DFT results

r2SCAN+U with independent particles and r2SCAN+U's gap predicts that Mg2 O3 V1 (space group No. 164) has an electronic contribution to the relative permittivity at the independent-particle level of 3.84, an α at λ = 589 nm of 0.00 per μm and a photovoltaic efficiency limit for an absorber thickness of 30 nm of 0.47 %.

r2SCAN+U with independent particles and r2SCAN+U's gap gives spinel iron orthogermanate an electronic contribution to the relative permittivity at the independent-particle level of 4.26, an α at λ = 589 nm of 0.08 per μm and a photovoltaic efficiency limit for an absorber thickness of 30 nm of 0.91 %.

r2SCAN+U with independent particles and r2SCAN+U's gap gives Dy2 O5 V1 (space group No. 14) an electronic contribution to the relative permittivity at the independent-particle level of 4.45, an α at λ = 589 nm of 0.15 per μm and a photovoltaic efficiency limit for an absorber thickness of 50 nm of 2.4 %.

r2SCAN+U with independent particles and r2SCAN+U's gap gives MgV2O5 (space group Cmcm) an electronic contribution to the relative permittivity at the independent-particle level of 4.15, an α at λ = 589 nm of 0.00 per μm and a photovoltaic efficiency limit for an absorber thickness of 30 nm of 2.1 %.

r2SCAN+U with independent particles and r2SCAN+U's gap predicts that rhombohedral cuprous ferrite has an electronic contribution to the relative permittivity at the independent-particle level of 6.75, an α at λ = 589 nm of 9.93 per μm and a photovoltaic efficiency limit for an absorber thickness of 30 nm of 11.34 %.

r2SCAN+U with independent particles and r2SCAN+U's gap gives LuWO4 (space group P2/c) an electronic contribution to the relative permittivity at the independent-particle level of 5.03 and an α at λ = 589 nm of 1.44 per μm.

r2SCAN+U with independent particles and r2SCAN+U's gap gives stoiberite (Cu5V2O10) an electronic contribution to the relative permittivity at the independent-particle level of 5.67, an α at λ = 589 nm of 3.89 per μm and a photovoltaic efficiency limit for an absorber thickness of 50 nm of 9.7 %.

r2SCAN+U with independent particles and r2SCAN+U's gap gives paramelaconite (Cu4O3) an electronic contribution to the relative permittivity at the independent-particle level of 6.86, an α at λ = 589 nm of 22.17 per μm and a photovoltaic efficiency limit for an absorber thickness of 50 nm of 14.5 %.

r2SCAN+rVV10 with independent particles and HSE06's gap gives Al1 In1 Mn1 S4 (space group No. 160) an electronic contribution to the relative permittivity at the independent-particle level of 5.65 and an α at λ = 589 nm of 0.06 per μm.

r2SCAN+U with independent particles and r2SCAN+U's gap gives Cu1 O8 W2 Zn1 (space group No. 1) an electronic contribution to the relative permittivity at the independent-particle level of 5.96 and an α at λ = 589 nm of 1.52 per μm.

r2SCAN+U with independent particles and r2SCAN+U's gap gives Cu3 Ge5 K2 O14 (space group No. 2) an electronic contribution to the relative permittivity at the independent-particle level of 3.42, an α at λ = 589 nm of 0.00 per μm and a photovoltaic efficiency limit for an absorber thickness of 30 nm of 1.96 %.

r2SCAN+U with independent particles and r2SCAN+U's gap gives Fe2TiO5 (space group Cmcm) an electronic contribution to the relative permittivity at the independent-particle level of 5.54, an α at λ = 589 nm of 0.00 per μm and a photovoltaic efficiency limit for an absorber thickness of 30 nm of 3.8 %.